Simulation summary

Compound & Symmetry & Functional & Remark & Enthalpy of formation [eV per atom] & experiment \\
\hline
RuNiCu9Al & #156 & DFT-PBEsol & - & 0.07 & - \\
cubic Pb2CoWO6 & - & TPSS & doubtful: it includes the strain energy of another functional's geometry & -1.50 & - \\
Fe3Pt2PdNi6 & #25 & hybrid DFT (HSE06) & - & -0.35 & - \\
Ni6Al5Pb & #65 & hybrid DFT (HSE06) & - & -0.50 & - \\
Pd5ZnAl2 & Cmmm & hybrid DFT (HSE06) & doubtful: it includes the strain energy of another functional's geometry & -0.90 & - \\
LaIrSbO6 & P-31m & DFT-PBEsol & - & -1.85 & - \\
anatase-type ZrO2 & - & RPA@r²SCAN & - & -3.62 & ZrO2 (monoclinic, P21/c): formation enthalpy -261.5 kcal/mol (298 K) \\
Sr2PtLi & #160 & hybrid DFT (HSE06) & - & -0.52 & - \\
Pd6Se & #166 & DFT-PBEsol & - & -0.05 & - \\
ordered Mg0.8Zn0.2Se & #166 & DFT (LDA) & doubtful: it includes the strain energy of another functional's geometry & -1.15 & - \\
Ag2S3 & #71 & hybrid DFT (HSE06) & doubtful: it includes the strain energy of another functional's geometry & 0.38 & - \\
BiVSe4 & C2/m & PET-OMat-S (machine-learned potential) & doubtful: it includes the strain energy of another functional's geometry & -0.35 & - \\
Pt3Se4 & #166 & vdW-DF-cx & doubtful: it includes the strain energy of another functional's geometry & -0.23 & - \\
Cr4N & #221 & SevenNet-0 (machine-learned potential) & - & -0.29 & - \\
SnCl3Br & Pmn21 & rev-vdW-DF2 & - & -1.01 & - \\
CdZn4O5 & I4/mmm & DFT (r2SCAN) & - & -1.44 & - \\
ZrNbMn2Ge2 & #99 & DFT (LDA) & doubtful: it includes the strain energy of another functional's geometry & -0.43 & - \\
Rb2TeCl4Br2 & I4/mmm & DFT (r2SCAN) & - & -1.42 & - \\
MgY2Zn2Cd2 & #1 & hybrid DFT (HSE06) & doubtful: it includes the strain energy of another functional's geometry & -0.32 & - \\
MnCo6Ga6 & Immm & PET-OMat-S (machine-learned potential) & - & -0.16 & - \\
CaRhFeAsP & Imm2 & hybrid DFT (HSE06) & doubtful: it includes the strain energy of another functional's geometry & -0.60 & - \\
RuPt2AgAu4 & #166 & MACE-MPA-0 (machine-learned potential) & - & 0.21 & - \\
UPt4Ag & #216 & rVV10 & doubtful: the cells may be in different spin or electronic states, so their differences needn't come from the stated change & -0.54 & - \\
VWTa2C4 & #166 & OFR2 & - & -0.44 & - \\